Calculated properties

According to rev-vdW-DF2, the band of the rock of CH3 bonded to O (6 modes per cell) at the reacting site after the step O-H* + Si(nPr)(OMe)3 → O-Si(OMe)3* + C3H8 on a-SiO₂ surface at a coverage of 4.1 OH/nm² (computational cell 1.5 nm² in area) (remark: such values missed their lab check in r2SCAN+rVV10; one small patch, and a learned potential made the glass; the product may have lower forms) has a harmonic band position averaged over modes with intensities as weights of 1164 cm⁻¹.
According to rev-vdW-DF2, the band of the antisymmetric Hf-Cl stretch of Cl bonded to Hf (one mode per cell) at the reacting site after the step O-H* + O-HfCl3* → (O)2HfCl2* + HCl (earlier: HfCl4 binds at O-H and loses Cl as HCl) on Si(100)-(2×1), with one OH and one H on each dimer, and every OH on the same side of the row (1.2 nm² cell) (remark: the product may have lower forms) has a harmonic vibrational frequency of 378 cm⁻¹.
According to DFT (PBEsol), the band of the bend of NH bonded to two Si (2 modes per cell) at the reacting site before the step N-H* + B2H6 → N-B2H5* + H2 on NH₂/NH-terminated β-Si₃N₄(0001) (6.0 NH₂ nm⁻², 6.0 NH nm⁻²) (computational cell 1.5 nm² in area) (remark: such values missed their lab check in r2SCAN+rVV10) has a harmonic band position averaged over modes with intensities as weights of 1183 cm⁻¹.
According to r²SCAN+rVV10, the band of the Hf-O stretch of OH bonded to Hf (one mode per cell) at the reacting site before the step O-H* + O-Hf(OH)3* → (O)2Hf(OH)2* + H2O (earlier: HfCl4 binds at O-H and loses Cl as HCl, then H2O replaces the grafted group's Cl with OH, releasing HCl (three times)) on hydroxylated monoclinic HfO2(-111), with 2.3 terminal OH and 2.3 bridging OH per nm² (1.3 nm² cell) (remark: such values missed their lab check in r2SCAN+rVV10) has a harmonic vibrational frequency of 707 cm⁻¹ and a harmonic vibrational frequency upon H-to-D isotopic substitution of 698 cm⁻¹.